Calculated properties

amorphous HfO₂ bearing 6.7 fluorine atoms per square nanometer, Cl atom (bonded to Si, and to Hf of the surface) of intact adsorbed SiCl4, surface concentration Γ = 0.84 nm⁻²
functional: HSE06 ΔSCF on r²SCAN+rVV10 geometries
remark: its lab check passed, but had no case like this; one small patch, and a learned potential made the glass; the surface is metastable, as it has a lower form; at best metastable, as a reacted form is lower
Cl 2p3/2 binding energy (referenced to the vacuum level of the adsorbate-free surface, calibrated to one measured line): 206.69 eV

LiNbO3-type TaLiO₃, Re_Ta
functional: DD-RSH-CAM
full width at half maximum of the emission band at 300 K for hole capture at charge +1: 0.77 eV

zinc-blende GaAs (space group F-43m), Ga on As's site next to S on As's site, in its lowest form at each charge
functional: HSE06
relaxation volume ΔV_rel of the 0 charge state: 2.2 Å^3
minimum dE_f/dε over defect orientations for biaxial tensile strain in the (001) plane, charge state 0: -24 meV/%
biaxial strain coefficient of the defect formation energy ((001) plane, tensile positive), highest value over all orientations, charge state 0: -3 meV/%
dE_f/dε for uniaxial stress ∥ [110] (ε > 0 in tension, q = 0, min. over orientations): -30 meV/%
maximum ∂E_form/∂ε over orientations, uniaxial tension along [110] with lateral relaxation, charge state 0: 18 meV/%

SiC (space group F4̄3m, #216), pure shear stress on the (001) plane in the [110] direction
functional: r2SCAN
shear force per unit deformed area at 1.4% shear strain: 3.68 GPa
shear force per unit deformed area at 3.5% shear strain: 9.16 GPa
shear force per unit deformed area at 7% shear strain: 18.0 GPa
shear force per unit deformed area at 10.5% shear strain: 26.4 GPa
shear force per unit deformed area at 14% shear strain: 34.0 GPa
shear force per unit deformed area at 17.5% shear strain: 40.7 GPa

Si₂CN₄ (space group Aea2, #41), Cr_C
functional: r2SCAN
remark: this charge state isn't settled
net atomic charge of Cr from Bader analysis, defect charge state -1: 1.61 e

amorphous ZrF₄, reaction Zr(PMe3)* + 4 F* → Zr vacancy + ZrF4(PMe3)(g) at a top Zr atom (originally bonded to 6 F), 1.39 nm² supercell
functional: ωB97M-V//r²SCAN+rVV10
remark: not checked against measurements; one site of one small amorphous model
energy change on desorption of the etch product: 3.53 eV

antipolar Pbca-HfO₂ with 6.25% of the host cations replaced by aluminum and 6.25% by tantalum, epitaxial constraint: polar phase (001), biaxial strain 0%, orientation of lowest energy for this phase, 1 SQS, Hf₂₈Al₂Ta₂O₆₄
functional: r²SCAN+rVV10
remark: not checked against measurements
pseudocubic short-axis length: 4.979 Å
middle pseudocubic lattice parameter: 5.003 Å
pseudocubic long-axis length: 5.233 Å

gaseous TiCp2Me, name: bis(cyclopentadienyl)(methyl)titanium
functional: binary-encounter-Bethe (BEB) theory on Hartree-Fock orbitals with an ωB97M-V threshold
remark: not checked against measurements
total ionization cross section at an incident electron energy of 8 eV: 0.130 Å²
total ionization cross section at an incident electron energy of 10 eV: 0.940 Å²
total ionization cross section at an incident electron energy of 12 eV: 2.70 Å²
total ionization cross section at an incident electron energy of 15 eV: 5.37 Å²

PtF₅* → PtF₄* + F* on Pt(111)
functional: rev-vdW-DF2
remark: this method puts whole depositions too far uphill
ΔE_r (each adsorbed species calculated separately): -0.47 eV

unsupported 8-cation-layer ZrO₂ (100) slab cleaved from the tetragonal P42/nmc phase, hkl in the 3.6 × 3.6 × 5.2 Å cell setting, O → 2 F substitution at a coverage of 2 per 37 Å² on each surface
functional: one-shot HSE06 on r²SCAN+rVV10 orbitals and geometries
remark: not checked against measurements; it may have no barrier to the lower form; only metastable
specific surface energy (mean of both faces, relative to the crystal and free HF and H2O at 0 K): -0.5 J m⁻²
energy with respect to the bulk monoclinic (P21/c) phase and isolated HF and H₂O molecules at 0 K: -44.5 meV per cation

clean (100) surface of TiN, surface N atom (bonded to 5 Ti, and to W of the adsorbate; level with the adsorbate-free surface's top heavy atom) beside intact adsorbed WOCl4, surface concentration Γ = 0.86 nm⁻²
functional: r²SCAN on r²SCAN+rVV10 geometries
N Bader charge (ground state): -1.80 e
net Bader charge of the core-ionized nitrogen atom, core-hole charge included: -1.51 e

amorphous In-Ga-Zn oxide (In:Ga:Zn = 4:1:1), O atom (bonded to 1 In, 1 Ga and 1 Zn at 1.82 to 2.23 Å), defect-free, quenched sample 7
functional: r²SCAN with semicore states
remark: such values missed their lab check; a learned potential made the glass
C_Q(¹⁷O): 5.95 MHz

aqueous H₃PO₄ etching of the Si–O bond of Si(OH)₃-OCH₃ (cluster model of deposited SiO₂), associative pathway, 3 additional explicit waters, etchant concentration 1 mol/L
functional: r²SCAN-D4/SMD//B3LYP-D4
remark: this method missed its lab check; in ωB97M-V/SMD it lies below a neighboring minimum, so is no barrier from that side
relative Gibbs energy of TS1 (Si-O formation, 25 °C, separated reactants taken as zero): 43.5 kJ/mol
G(TS3, Si-O breaking) − ΣG(isolated reactants) at 25 °C: 42.4 kJ/mol

planar-constrained hexagonal h-ZnO with 4.17% of the cations replaced by Na and 4.17% by B, cell and ions relaxed to zero stress, single Zn₄₄Na₂B₂O₄₈ SQS cell
functional: HSE06 on r²SCAN+rVV10 geometries
remark: not checked against measurements
total energy relative to the wurtzite structure: 141.6 meV per formula unit

metal-ferroelectric-metal stack of (001)-oriented Pca2_1 Hf₀.₅Zr₀.₅O₂ and Ni(001) electrodes at zero bias, 4 cation layers thick, ordered alloy, fcc Ni strained to match the film, abrupt interfaces, single domain, polarization relative to cubic fluorite
functional: r²SCAN+rVV10
remark: not checked against measurements; rough, as the film has no bulk-like middle
polarisation perpendicular to the film for its central atomic structure at E = 0, relative to Fm-3m fluorite: 65.3 μC cm⁻²
out-of-plane strain at the film centre with respect to bulk constrained to the same in-plane lattice: -1.9 %

GaN, Fᵢ–Mn_Ga complex, charge 0, spin 3/2, about Cs symmetry, nucleus: Ga with 4 N at 1.94 to 1.98 Å, 3.22 Å from the atom with the most spin
functional: HSE06
remark: the isotropic part lacks core polarization
Fermi contact term for ⁶⁹Ga: 23.8 MHz
Ga-69 dipolar hyperfine constant A_dip (A∥ = A_iso + 2A_dip): 1.84 MHz

the gas-phase dissociation SbCl2(NEt2) → SbCl2 + NEt2
functional: r²SCAN-D4//ωB97X-D3(BJ)
remark: not checked against measurements
bond dissociation energy (BDE) at 0 K: 2.15 eV

the reaction N(CH3)3* → CH3N(CH2)CH3* + H* on Al-terminated D023-ZrAl3(110)
functional: optB88-vdW//rev-vdW-DF2
remark: not checked against measurements
ΔE_r (each adsorbed species calculated separately): -0.21 eV

amorphous multicomponent oxide with In, Ga and Zn cations in a mole ratio of 1:2:1, O atom (bonded to 1 In and 2 Ga at 1.84 to 2.27 Å), no defects, quench #5
functional: r²SCAN with semicore states
remark: such values missed their lab check; a learned potential made the glass
C_Q(¹⁷O): -3.77 MHz

rhombohedral AlLaO₃ (space group R3̄c, #167), Fe_Al
functional: DD-RSH-CAM
remark: this method missed its lab check on levels
full width at half maximum of the emission band at 300 K for hole capture at charge -1: 0.74 eV

ReAl₆ (space group Cmcm, #63), 0.2 atomic percent excess aluminum
functional: r²SCAN + dilute-defect thermodynamics
remark: this method missed its lab check on diffusion in compounds
Q_eff (E_f + E_m) for diffusion via Al vacancies, ∥ a, 300 °C: 2.24 eV
effective diffusion activation energy E_a at 300 °C, Al self-interstitial mechanism, a direction, sum of formation and migration energies: 1.76 eV

α-CaF₂, V_Ca–La_Ca complex, lowest-energy configuration for each charge state
functional: r2SCAN
remark: not checked against measurements
charge-state -1 relaxation volume, Fermi level pinned to the valence band edge: 20.2 Å^3
V_rel (q = -1, E_F = CBM): 9.5 Å^3
lower bound over defect orientations of the formation energy change per unit tensile biaxial strain in the (001) plane, charge -1, Fermi level at VBM: -171 meV/%
upper bound over defect orientations of the formation energy change per unit tensile biaxial strain in the (001) plane, charge -1, Fermi level at VBM: -145 meV/%
lowest slope of formation energy vs. tensile strain among defect orientations, uniaxial stress along [110], charge -1, Fermi level at the valence band maximum: -46 meV/%
upper limit over orientations of the formation energy vs. tensile strain slope, uniaxial stress along [110], charge -1, Fermi energy at the valence band edge: -30 meV/%

amorphous In-Zn-O with In:Zn = 5:1, O atom (bonded to 4 In; 2.68 Å from the defect) at interstitial H (charge +1; as a hydroxyl; nearest metals In at 2.6 Å, In at 2.8 Å, In at 2.9 Å, In at 2.9 Å and In at 3.1 Å)
functional: LAK on r²SCAN geometries
remark: such values missed their lab check; a learned potential made the glass
C_Q(¹⁷O): 3.09 MHz

amorphous In-Zn-O with In:Zn = 1:3, O atom (bonded to 1 In and 3 Zn at 1.92 to 2.15 Å), no defects, quench #6
functional: r²SCAN with semicore states
remark: such values missed their lab check; a learned potential made the glass
C_Q(¹⁷O): 0.72 MHz

clean Si(001)-2×1, band of the Ge-H stretch of GeH2 bonded to Ge (one mode per cell) at the reacting site after the step Ge2H6(g) → Ge2H5* + H* (at the two atoms of one dimer (bare Ge and bare Ge)), 2.4 nm² cell
functional: rev-vdW-DF2
remark: the product may have lower forms
band position (harmonic approximation): 1962 cm^-1

SrF₂ (space group Fm3̄m, #225), fluorite structure, uniaxial tension along [110], all other stress components relaxed
functional: r2SCAN
lateral strain ε_lat parallel to [001] at 1% axial extension: -0.2 %
lateral strain ε_lat parallel to [001] at 2.5% axial extension: -0.5 %
lateral strain ε_lat parallel to [001] at 5% axial extension: -1.0 %
lateral strain ε_lat parallel to [001] at 7.5% axial extension: -1.4 %
lateral strain ε_lat parallel to [001] at 10% axial extension: -1.7 %
lateral strain ε_lat parallel to [001] at 12.5% axial extension: -1.9 %

AlAs (F-43m) with Mg on 3.12% of the Al sites (6.8×10²⁰ cm⁻³), periodic array of neutral dopants, at the undoped r2SCAN lattice, no spin-orbit coupling
functional: HSE06 on r²SCAN geometries
remark: not checked against measurements
energy shift of the top of the valence band on doping, with the cores of the host atoms lined up: 0.094 eV
valence-band-edge spectral weight after doping: 94 %
Mg-projected weight of the valence-band edge: 0.8 %
dopant-induced CB edge shift (host-core reference): 0.048 eV
conduction-band-edge spectral weight after doping: 99 %
Mg character of the CBM: 0.5 %

Zn2SnO4 (space group P4122), interstitial H, with the pure elements as reservoirs
functional: HSE06
remark: a lower state may be missing; not checked against measurements
formation energy with the Fermi level at midgap: -0.87 eV
stable charge state q at midgap E_F: 1 e
energy of formation for net charge +1 with the electron chemical potential at the VBM: -2.52 eV

H loss from SiH₄* to give SiH₃* and H* on the Si-terminated (112) facet of tetragonal-phase MoSi₂ already carrying 6.5 I adatoms per nm², supercell area of 1.24 nm²
functional: optB88-vdW//rev-vdW-DF2
remark: the same calculation in rev-vdW-DF2 missed its lab check on clean surfaces' barriers; the layer has a lower arrangement that the search missed; the surface itself rearranges
energy of the activated complex relative to the reactant in the gas phase: 1.02 eV

the reaction hfac* → CHC(CF3)O* + CF3CO* on Rh(100), hfac: hexafluoroacetylacetonate
functional: optB88-vdW//rev-vdW-DF2
remark: the same calculation in rev-vdW-DF2 missed its lab check
forward activation barrier from the adsorbed reactant: 0.64 eV

Co(iPr-dad)2 adsorbed on Co/Si-terminated CoSi(100) precovered with 15.4 Si per nm², 1.56 nm² cell, iPr-dad: 1,4-diisopropyl-1,4-diazabutadiene
functional: rev-vdW-DF2
remark: this method missed its lab check on clean surfaces; the surface itself rearranges; an adsorbed state may be short-lived; the layer is metastable
adsorption energy (negative values indicate binding): -2.33 eV

homogeneous gas-phase protolytic reaction between Ti(NH₂)₂Br₂ and NH₃ producing Ti(NH₂)₃Br and HBr
functional: transition-state theory with Eckart tunneling on r²SCAN-D4//ωB97X-D3(BJ)
remark: the same calculation in ωB97M-V missed its lab check on rates
log10 of the bimolecular rate constant in cm³/(molecule·s) at 100 °C (high-pressure limit): -21.4
log10 of the bimolecular rate constant in cm³/(molecule·s) at 200 °C (high-pressure limit): -19.1
log10 of the bimolecular rate constant in cm³/(molecule·s) at 300 °C (high-pressure limit): -17.9
log10 of the bimolecular rate constant in cm³/(molecule·s) at 400 °C (high-pressure limit): -17.2